Sc2PdAu in No. 123 / DFT (r2SCAN) / imaginary part of the interband dielectric function at 0.5 eV 30 / imaginary part of the interband dielectric function at 0.75 eV 13 / imaginary part of the interband dielectric function at 1 eV 9.5 / imaginary part of the interband dielectric function at 1.25 eV 5.5 / imaginary part of the interband dielectric function at 1.5 eV 5.0 / imaginary part of the interband dielectric function at 2 eV 4.3